Within r2SCAN, a Zn atom (bonded to 4 O; 3.50 Å from the defect) at interstitial H (charge -1; as a hydroxyl; nearest metals Ga at 2.5 Å, In at 2.7 Å, In at 3.0 Å, Ga at 3.1 Å and Zn at 3.1 Å) in amorphous phase of In-Ga-Zn-O with 1:2:1 cation stoichiometry (remark: such values missed their lab check; a learned potential made the glass; it may ionize in a larger cell; metals trap two of the electrons, and in HSE06 such forms are almost never as stable as charge +1) is found to have a nuclear quadrupole coupling constant C_Q of ⁶⁷Zn of 30.7 MHz and a quadrupolar asymmetry parameter η_Q of 0.28.
Within r2SCAN+rVV10//rev-vdW-DF2, the reaction SiH3OC(CH3)(CHC(CH3)(O))* → acac* + SiH3* on Ni/Si-terminated NiSi(010) (axes b < a < c) (acac: acetylacetonate) (remark: the same calculation in rev-vdW-DF2 missed its lab check; a lower, chelated state may have been missed) is found to have an intrinsic activation energy of the surface step, from the adsorbed reactant of 0.88 eV.
Within PBEsol ΔSCF on r2SCAN+rVV10 geometries, a surface O atom (bonded to H and Si, and to Y of the adsorbate; donating an H bond to O; 0.1 Å below the adsorbate-free surface's top heavy atom) beside the adsorbed product of the step O-H* + YCp3 → O-Y(C5H5)2* + CpH on α-cristobalite SiO2 (101) with silanol number α_OH = 4.9 nm⁻² (single silanols) (surface coverage 0.61 nm⁻²) (remark: its lab check passed, but had no case like this; the product may have lower forms) is found to have an O 1s BE (vs. E_vac of the adsorbate-free surface, one-point calibration to experiment) of 538.94 eV and an O 1s binding energy shift relative to the substrate peak of 0.99 eV.
Within r2SCAN on r2SCAN+rVV10 geometries, a surface O atom (bonded to 3 Ga; 0.1 Å above the adsorbate-free surface's top heavy atom) beside intact adsorbed acetylacetone (enol) on bare (010) β-Ga2O3 (surface coverage 0.73 nm⁻²) (remark: the surface is metastable, as it has a lower form; at best metastable, as a reacted form is lower; a bond of the surface opens) is found to have a Bader charge on O in the ground state of -1.25 e and a Bader charge on O in the core-hole state, including the charge of the hole of -0.77 e.
Within r2SCAN+rVV10//rev-vdW-DF2, CH3CH* → CH3C* + H* on the Al-terminated NiAl(100) surface (remark: not checked against measurements) is found to have a reaction energy relative to isolated adsorbed species, without coadsorbate interactions of 0.06 eV.
Within r2SCAN, ZrSi2 (Cmcm, no. 63) (C49, cell axes c < a < b, [010] tensile loading with transverse stresses relaxed to zero) is found to have a true tensile stress σ at ε = 1% of 1.54 GPa, a true tensile stress σ at ε = 2.5% of 3.79 GPa, a true tensile stress σ at ε = 5% of 7.31 GPa, a true tensile stress σ at ε = 7.5% of 10.3 GPa, a true tensile stress σ at ε = 10% of 13.0 GPa and a true tensile stress σ at ε = 12.5% of 15.5 GPa.
The reaction O-H* + GaMe3 → O-GaMe2* + CH4 (first ligand exchange) on hydroxylated anatase TiO2(001) surface with a terminal OH density of 4.7 nm⁻² (A = 1.28 nm² per surface cell) was studied in transition-state theory on r2SCAN+rVV10 (remark: this method missed its lab check on barriers), where its log10 of the surface reaction rate constant in s⁻¹, starting from the adsorbed state, at 400 °C equals 9.5.
Brittle cleavage along a (111) sheet of Al solutes occupying Cu lattice sites in Cu (Fm-3m, no. 225) (aluminum sheet concentration 2.01/nm², equivalent to 1 in every 9 primitive planar cells, neutral supercell, split at an interlayer distance of 2.06 Å) was studied in RPBE on rescaled r2SCAN geometries (remark: not checked against measurements), where its energy per unit cross-sectional area to cleave into two relaxed surfaces equals 2.21 J/m^2.
Cd migration by the vacancy mechanism in Ta2AlC (P63/mmc) (on Al's site, paired with a vacancy of Al) was studied in r2SCAN, where its μ(Cd) at the transition state equals 0 μB, its relaxation volume at the saddle point equals 6.1 Å3, its shortest Cd-Ta interatomic distance at the saddle point equals 2.85 Å and its shortest Cd-Al interatomic distance at the saddle point equals 2.96 Å.
A C_O center in wurtzite ZnO (P63mc, no. 186) (net spin moment: 0 μB for charge +6, 1 μB for charge +5, metastable defect configuration for charge +6) was studied in r2SCAN (remark: one charge is never the lowest (negative U); an unsure charge correction; one vibration describes it poorly; one charge would lose its carrier to a band; from an extrapolated curve; such barriers missed their lab check, and real ones can be far lower), where its classical e⁻ capture barrier (CCD curve crossing, q_initial = +6) equals 0.06 eV, its Marcus activation energy for electron capture by the defect in charge state +6 equals 0.01 eV, its classical barrier for hole capture at charge state +5 (configuration-coordinate diagram) equals 0.42 eV and its Marcus activation energy for hole capture by the defect in charge state +5 equals 0.34 eV.
Within HSE06 + one-dimensional multiphonon theory, In on Si's site next to interstitial Ni in diamond cubic Si (Fd-3m) (net spin 0 μB at charge +1 and 1 μB at charge 0) (remark: such values missed their lab check badly, and real capture can be far faster) is found to have a hole capture cross-section σ_p at 300 K via direct multiphonon emission, defect charge q = 0 before capture of 1.4e-14 cm², a hole capture cross-section σ_p at 150 K via direct multiphonon emission, defect charge q = 0 before capture of 2.5e-14 cm², a hole capture cross-section σ_p at 450 K via direct multiphonon emission, defect charge q = 0 before capture of 9.6e-15 cm², a hole trapping coefficient at 300 K via direct multiphonon emission, trap charge state 0 prior to capture of 2.2e-07 cm³/s and an E_a(σ_p) near 300 K, q = 0 before capture of -0.02 eV.
Within r2SCAN+rVV10, the reaction Y-O + NH3 → Y-NH2 + H-O of one molecule with one Y-O bond in amorphous Y2O3 (at one 2.33 Å bond picked for a low product, with the attacked Y bonded to 7 O, and the leaving O to 4 Y at angles of 103°, 132° and 139° to the bond) (remark: this method missed its lab check on reaction energies; a learned potential made the glass; other bonds change too; the search is unsure in glasses with a metal; includes a lasting rearrangement of the glass) is found to have a ΔG of reaction at 25 °C, 1 bar per gas of -0.07 eV, a ΔG of reaction at 400 °C, 1 bar per gas of 0.59 eV and a ΔG of reaction at 900 °C, 1 bar per gas of 1.41 eV.
A Ge_Cd center in zinc-blende CdTe (F-43m, no. 216) (μ_tot(q = +1) = 1 μB, μ_tot(q = 0) = 0 μB) was studied in DD-r2SCAN, where its mass-weighted lattice relaxation ΔQ between the +1 and 0 charge states equals 3.82 amu^½ Å and its peak atomic displacement for the +1/0 charge-state pair equals 0.13 Å.
Within r2SCAN+rVV10//rev-vdW-DF2, MoCl4* → MoCl3* + Cl* on Mo(321) already carrying 7.2 × 10¹⁴ CH3/cm² (in-plane cell area 1.11 nm²) (remark: the same calculation in rev-vdW-DF2 missed its lab check on clean surfaces' barriers; the saddle has no imaginary mode on a rigid slab; the layer rearranges into a higher form than its reference, and a lower one may exist; the search may have missed a lower arrangement of the layer) is found to have a transition-state energy referenced to the vapour-phase reactant of -2.75 eV and a ΔE_a,app (covered − clean), with gas-phase reference states of 3.41 eV.
the aqueous oxidation of the Si-Ge bond of Si(OH)-Ge at a corner of a ten-atom cage cut from silicon and capped with H, as on a (111) face, with Si elsewhere (a cluster model of SiGe) by HO2⁻ (3 extra explicit H2O, [etchant] = 1 M, multistep oxidation pathway) was studied in PBE0-D3(BJ)/SMD//B3LYP-D4 (remark: this method missed its lab check; ωB97M-V's barriers for Ge and SiGe are far above those from measured etch rates), where its ΔG‡ at 25 °C (maximum rise in G from the reactants or any prior minimum) equals 49.9 kJ mol⁻¹ and its log10 of the pseudo-first-order Eyring rate constant per bond in s⁻¹ at 25 °C and 1 mol/L etchant equals 4.0.
the H2O2/HF(aq) oxidation of the Si-H bond of Si(OH)-H at the edge of an H-passivated 10-Si-atom cage cut from bulk silicon, mimicking (100) silicon (stepwise oxidation mechanism, with 3 additional explicit waters, etchant as a preformed complex at 1 M) was studied in ωB97M-V/C-PCM//B3LYP-D4 (remark: this method missed its lab check; the change with temperature is unreliable), where its log10 k (Eyring, per bond, k in s⁻¹, 80 °C, 1 M preassociated etchant) equals -5.6.